DFT results

compound	space group	theory	ΔH_mix relative to Sc2O3 (R-3c) and Ga2O3 (R-3c) [meV per atom]
rhombohedral scandium gallium oxide ScGaO3	R3c	DFT-r2SCAN	29.32